Calculated properties

According to r2SCAN ΔSCF on HSE06 geometries, a Si atom (bonded to 3 O at 1.68 to 1.71 Å and 1 Hf at 2.86 Å; 1.3 Å from the defect's centre; 0.6 Å into the amorphous SiO2 from the interface) at an O vacancy (charge -1; spin moment 1 μB; 0.6 Å into the amorphous SiO2 from the interface) in a stack of HfO2 (monoclinic, (001) orientation) on SiO2 (amorphous) (remark: atoms' shifts narrowly missed their lab check; one small model of the interface; the mean of any spin-split line; the frozen core made Si's shifts 12% too large in test molecules) has a Si 2p core-level shift relative to the same atom in the defect-free structure of -1.84 eV.
At the r2SCAN ΔSCF on HSE06 geometries level, a Si atom (bonded to 4 Si at 2.34 to 2.36 Å; 3.8 Å from the defect's centre; 6.5 Å into the Si from the other interface) at a Si vacancy (charge -1; spin moment 1 μB; 8.6 Å into the Si from the interface) in a stack of SiO2 on (110)-oriented Si (remark: atoms' shifts narrowly missed their lab check; one small model of the interface; the mean of any spin-split line; the frozen core made Si's shifts 12% too large in test molecules) shows a Si 2p core-level shift relative to the same atom in the defect-free structure of -0.44 eV.
According to HSE06 ΔSCF on r2SCAN geometries, antisite silicon on the carbon sublattice paired with arsenic replacing silicon in 4H-SiC (4H polytype, charge -1, on the C site with 4 Si at 1.88 to 1.90 Å and the Si site with 4 C at 1.88 to 1.89 Å, atom: Si with 3 Si at 2.17 to 2.19 Å and 1 As at 2.23 Å, part of the defect) (remark: such values missed their lab check; the frozen core may make Si's shifts 10 to 20% too large) has a Si 2p XPS chemical shift vs. the mean of all silicon sites in the defect-free crystal of -2.82 eV.
According to HSE06 ΔSCF on HSE06+D3(BJ) geometries, a Si atom (bonded to 3 O at 1.61 to 1.65 Å and 1 Si at 2.43 Å; 1.4 Å from the defect's centre; 7.1 Å into the amorphous SiO2 from the other interface) at an O vacancy (charge 0; 7.6 Å into the amorphous SiO2 from the interface) in a stack of single-layer MoS2 with an amorphous SiO2 overlayer (remark: atoms' shifts narrowly missed their lab check; one small model of the interface; the frozen core made Si's shifts 12% too large in test molecules) has a Si 2p XPS peak shift toward higher binding energy from the average position inside the amorphous SiO2 before the defect is introduced of -0.70 eV.
At the HSE06 ΔSCF level, a Si atom (bonded to 5 O at 1.69 to 1.79 Å; bonded to the added O; 2.1 Å into the amorphous SiO2 from the interface) at interstitial O (charge -2; 1.6 Å into the amorphous SiO2 from the interface) in a stack of non-crystalline SiO2 layer over a non-crystalline InGaZnO4 underlayer (remark: atoms' shifts narrowly missed their lab check; one small model of the interface; includes a wider rearrangement of the stack; atoms move off their sites; the frozen core made Si's shifts 12% too large in test molecules) shows a Si 2p XPS peak shift toward higher binding energy from the average position inside the amorphous SiO2 before the defect is introduced of -0.97 eV.
At the PBEsol ΔSCF on r2SCAN geometries level, silicon replacing hafnium paired with calcium replacing hafnium in monoclinic HfO2 (charge -2, atom: Si with 4 O at 1.62 to 1.72 Å, part of the defect) (remark: such values missed their lab check; the frozen core may make Si's shifts 10 to 20% too large) shows a Si 2p core-level binding energy shift relative to substitutional Si on the Hf site in charge state 0 of -0.65 eV.
According to HSE06 ΔSCF, a Si atom (bonded to 2 Si at 2.36 Å and 1 Ge at 2.48 Å; 2.1 Å from the defect's centre; 6.0 Å into the Si0.5Ge0.5 from the interface) at a Ge vacancy (charge -2; 4.9 Å into the Si0.5Ge0.5 from the interface) in a stack of fully strained Si0.5Ge0.5 on Si(001) (remark: atoms' shifts narrowly missed their lab check; one small model of the interface; the frozen core made Si's shifts 12% too large in test molecules) has an E_B(Si 2p) − ⟨E_B⟩(Si 2p inside defect-free Si0.5Ge0.5) of -0.81 eV.
At the HSE06 ΔSCF on r2SCAN geometries level, a vacancy on the yttrium sublattice paired with silicon replacing yttrium in cubic Y2O3 (charge -2, on the Y site with 6 O at 2.25 to 2.33 Å, atom: Si with 4 O at 1.64 to 1.69 Å, part of the defect) (remark: such values missed their lab check; the frozen core may make Si's shifts 10 to 20% too large) shows a Si 2p core-level binding energy shift relative to substitutional Si on the Y site in charge state +1 of -0.84 eV.